Task: estimate the r²SCAN+rVV10 result for SnMo3S3 (P63/m).
Answer: E_form -0.47 eV per atom

Q: What does r²SCAN+rVV10 give for PtBa3I4 (P63/m, #176)?
A: The E_form is -1.72 eV per atom.

Task: estimate the DFT (r2SCAN) result for half-Heusler TiFeTe.
Answer: E_form -0.41 eV per atom

Q: What does DFT (PBE) give for Zn2BaAs2 (P-3m1, #164)?
A: The E_form is -0.66 eV per atom.

Q: What does DFT (r2SCAN) give for Pm2CaO4 (Pbam, #55)?
A: The E_form is -3.49 eV per atom.

Task: estimate the r²SCAN+rVV10 result for CsBa3PbBi (Pmc21).
Answer: E_form -0.81 eV per atom

Task: estimate the DFT (r2SCAN) result for Co2GdP2 (I4/mmm, #139).
Answer: E_form -1.01 eV per atom

In experiments on MgS (Fm-3m), the formation enthalpy is -346 kJ/mol (298.15 K).
Q: What does r²SCANh give for MgS (P63mc)?
A: The E_form is -1.68 eV per atom.

Q: What does DFT (r2SCAN) give for RhCaAs (P213, #198)?
A: The E_form is -0.95 eV per atom.

Task: estimate the DFT (r2SCAN) result for TaLuSrBaO6 (I-4, #82).
Answer: E_form -3.47 eV per atom

Q: What does hybrid DFT (HSE06) give for AcRbS2 (P63mc, #186)?
A: The E_form is -2.04 eV per atom.

When ZnTe (zincblende, F-43m) is measured, the formation enthalpy is -119.2 kJ/mol (298 K).
Task: estimate the DFT (PBE) result for ZnTe (P63/mmc, #194).
Answer: E_form -0.15 eV per atom

Q: What does r²SCAN+U give for Fe2VO4 (Cmmm)?
A: The E_form is -1.83 eV per atom.

Experimentally, UMgBa2O6 (Fm-3m) has a formation enthalpy of -3245.9 kJ/mol (perovskite type, 298.15 K, solution calorimetry).
Task: estimate the r²SCAN+U result for double perovskite UMgBa2O6.
Answer: E_form -3.31 eV per atom

Q: What does DFT (r2SCAN) give for CrNa2Se2 (C2/m, #12)?
A: The E_form is -1.01 eV per atom.

Q: What does DFT (r2SCAN) give for AlTi7 (P-6m2, #187)?
A: The E_form is -0.11 eV per atom.